According to r2SCAN+rVV10, RuCpEt(CO)2 adsorbed on bare Cu(111) (molecular adsorption, coverage 1.14 nm⁻²) has a shortest bond from adsorbate H to surface Cu of 1.99 Å, a largest change in C-H bond length on adsorption of 0.022 Å and a largest change in Ru-C bond length on adsorption of -0.011 Å.